Computed values

With rVV10, we obtain for a neutral S-site vacancy (V_{S}) (site 2 of 3) in W2S3Te (P2/m) (24-atom cell, from the pure elements) an energy of formation of 3.55 eV.